First-principles data

SiHMe3 adsorbed on bare NiSi(010), in the setting Pnma, whose b is the shortest axis, coverage 0.89 per nm², intact / r2SCAN+rVV10 (remark: the thin slab distorts; the surface is metastable, as it has a lower form) / deformation energy of the surface 0.09 eV / deformation energy of the adsorbate 0.12 eV / interaction energy of the deformed adsorbate and surface -1.10 eV / nonlocal dispersion term of the adsorption energy -0.36 eV
V_O defect in amorphous InGaZnO4 with a low density of 5.53 g/cm³, mean over O sites bonded to 3 Ga / DFT-r2SCAN (remark: a learned potential made the glass; not checked against measurements) / energy relative to the average O site (charge +2) 0.45 eV